DFT results

PbSnTe2 (R-3m)
functional: PET-OMat-S (machine-learned potential)
bulk elastic modulus: 38 GPa

Hg$_6$S$_5$Se (P$\bar{4}$m2)
functional: Stillinger-Weber (force field)
bulk elastic modulus: 65 GPa

ordered Cd$_{0.6}$Hg$_{0.2}$Zn$_{0.2}$Te (Cm)
functional: GGA-PBEsol
bulk elastic modulus: 43 GPa

palladium molybdenum sulfide PdMoS$_4$ (Imma)
functional: PET-MAD-S 1.6 (machine-learned potential)
bulk elastic modulus: 46 GPa

Bi$_2$OS$_2$ (P4/nmm)
functional: PET-OMat-S+D3(BJ) (machine-learned potential)
bulk elastic modulus: 67 GPa

Ga$_5$BP$_6$ (P3m1)
functional: PET-OMat-S (machine-learned potential)
bulk elastic modulus: 83 GPa

Cu$_3$PAs (Pmm2)
functional: PET-OMat-S (machine-learned potential)
bulk elastic modulus: 86 GPa

nickel(IV) oxide (NiO$_2$) (Fd$\bar{3}$m)
functional: PET-OMat-S+D3(BJ) (machine-learned potential)
bulk elastic modulus: 94 GPa